crystal & theory & E$_{lattice}$ [kJ/mol] & volume occupied by one mole [cm³/mol] & density [g cm⁻³] \\
\hline
structure with chemical formula SiHFI$_2$ & VASP (PBE-MBD) & 45.6 & 88.0 & 3.43 \\